formula; case; method; remark; result
Ru(0001) (clean surface); "reaction [C3H4F3S]* + Hf(NMe2)4 → NMe2* + [C3H4F3S]Hf(NMe2)3 (Hf(NMe2)4 = tetrakis(dimethylamido)hafnium) at a full inhibitor layer of CF3C2H4SH (bound by CF3C2H4SH → C3H4SF3* + ½ H2; 5.7 per nm²), 1.57 nm² surface unit cell, gas-phase pressure of 10 Pa"; transition-state theory on r2SCAN+rVV10; "not checked against measurements; a surface atom is drawn up, over an unknown barrier; an inhibitor lifts off the surface, over an unknown barrier; from a constrained structure, not a true saddle; with estimated vibrations"; "log10 of the pre-exponential factor for the reaction from the adsorbed state in s⁻¹ at 250 °C 8.6; log10 of the surface reaction rate constant relative to the adsorbed state, k in s⁻¹, T = 250 °C -67.8"
clean TiN(100) surface; "reaction [C4H11Si]* + Ru(tmm)(CO)3 → [C4H11Si]Ru(tmm)(CO)2* + CO (Ru(tmm)(CO)3 = tricarbonyl(trimethylenemethane)ruthenium) at a full inhibitor layer of butylsilane (bound by SiH3(nBu) → SiC4H11* + ½ H2; 5.6 per nm²), less one molecule per cell,, A = 1.78 nm² per cell"; rev-vdW-DF2//r2SCAN+rVV10; "not checked against measurements; from a constrained structure, not a true saddle"; "transition-state energy referenced to the reactants at infinite separation 4.35 eV; barrier height measured from the adsorbed state 4.81 eV"
a-Al₂O₃ with an OH site density of 7.2 sites/nm²; "reaction [C8H19O3P]* + Mo(CO)6 → [C8H19O3P]Mo(CO)5* + CO at a full inhibitor layer of octylphosphonic acid (bound by OctPO3H2 → OctPO3H2*; 4.5 per nm²), A = 1.11 nm² per cell"; HSE06-D3(BJ)//r2SCAN+rVV10; "not checked against measurements; from a constrained structure, not a true saddle; one patch of a glass that a learned potential made; the reference layer relaxed to a lower form; the slab has a lower form"; "transition-state energy referenced to the reactants at infinite separation 5.04 eV; barrier height measured from the adsorbed state 5.58 eV"
a-HfO₂ with an OH site density of 6.7 sites/nm²; "reaction O-H* + HfCl4 → O-HfCl3* + HCl at a full inhibitor layer of 1,2,4-triazole (bound by triazole + OH* → C2H2N3* + H2O; 4.2 per nm²), less one molecule per cell,, A = 1.19 nm² per cell"; r2SCAN+rVV10; "an unconfirmed saddle; one patch of a glass that a learned potential made"; "H–Cl distance between the reacting atoms in the transition state 1.33 Å; Hf–O distance between the reacting atoms in the transition state 1.93 Å; d(O–H)_TS, shortest of 3 reacting pairs 0.97 Å; d(O–H)_TS, longest of 3 reacting pairs 3.54 Å; Hf–Cl distance between the reacting atoms in the transition state 2.63 Å"